According to a mean-field microkinetic model on optB88-vdW//rev-vdW-DF2 (worse than guessing on published processes), thermal Ti(C6H6)2/SiH4 ALD of TiSi2 on C54-TiSi2(131) with Si/Ti termination (a < b < c setting) (doses: 10 Pa for 2 s then 100 Pa for 10 s, with 5 s purges) (remark: this model missed its lab check; the model has no sink for the precursor's carbon, so any that stays limits growth; saturation is unsure, as dense layers rebuild the surface; no growth of TiSi2, with solid SiC favoured; that may be false, as this functional puts deposition too far uphill; the lack of growth may be false, as a ligand can't leave in the model) has a net Si deposition per ALD cycle at 100 °C of 0.00 atoms/nm² and a net Ti deposition per ALD cycle at 100 °C of 0.00 atoms/nm².